DFT results

1. beta-Nb2N (P-31m), (10-10) surface, 9.1 Å film: r²SCAN average DOS within approximately ±0.2 eV of the Fermi level 0.641 states/eV per atom
2. rutile magnesium fluoride(001) surface (P4_2/mnm, tetragonal), 7.7 Å film: LDA γ_surf 1.37 J/m²